Computed values

r²SCAN shifted to the HSE06 gap predicts that orthorhombic NaAtO2F2 (Cmcm, no. 63) has a refractive index in the long-wavelength limit of 1.79, a high-frequency relative permittivity of 3.20, a refractive index n (λ = 589 nm) of 1.82, a Δn(λ → ∞) of 0.258, a Δn(589 nm) of 0.288 and a constringence of 31.

r²SCAN+rVV10 shifted to the HSE06 gap predicts that triclinic C16H18N2 (P-1, no. 2) has a refractive index in the long-wavelength limit of 1.94, a high-frequency relative permittivity of 3.78, a refractive index n (λ = 589 nm) of 2.16, a Δn(λ → ∞) of 0.795, a Δn(589 nm) of 1.219 and an absorption threshold for vertical transitions at α = 1 μm⁻¹ of 2.80 eV.